DFT results

1. near-interfacial V_O defect with one N atom added, a-Al2O3 on a-InGa3Zn2O8, at a depth of 0.7 Å in amorphous Al2O3 from interface 1: HISS (remark: one site in one model; a metastable level in HSE06; includes a wider rearrangement of the stack; an unsure charge correction; its depth differs with its charge; the same calculation in HSE06 missed its lab check) (+4/+3) charge transition level above the a-InGa3Zn2O8 VBM 3.16 eV